First-principles data

At the HSE06 hybrid DFT level, an O vacancy near the interface of monoclinic-phase HfO2(001) on an amorphous SiO2 layer (at a depth of 6.2 Å in amorphous SiO2 from interface 1) (remark: one site in one model; shallow levels aren't counted; includes a wider rearrangement of the stack) shows a stable charge with the Fermi level at the VBM of monoclinic HfO2 of 2 e.